V_O–2H complex near the Al2O3/As-terminated In0.5Ga0.5As(001) interface, in amorphous Al2O3, 1.0 Å from interface 1, where the upper (001) face of In0.5Ga0.5As, terminated by As, meets Al2O3; HISS (remark: one site in one model; a metastable level in HSE06; includes a wider rearrangement of the stack; the same calculation in HSE06 missed its lab check); (-1/-2) charge transition level above the VBM of In0.5Ga0.5As 0.44 eV